First-principles data

At the DFT (r2SCAN) level, Pt3Cu8 (C2/m) shows a unit-cell edge length a of 8.192 angstrom, a cell parameter along the b axis of 3.716 angstrom and a length of lattice vector c of 9.469 angstrom.
At the r2SCAN+D3(BJ) level, Se substituting for S (Se_S) (next to 2 Mo and 1 Zr) in Zr2WMoS8 (Pmm2) (1 of 16 replaced) shows a unit-cell edge length a of 3.340 angstrom, a cell parameter along the b axis of 12.29 angstrom, a length of lattice vector c of 5.909 angstrom, an average distance from the dopant site to its 3 nearest neighbors of 2.616 angstrom and an atomic volume change ΔΩ/Ω_0 of 0.996 %.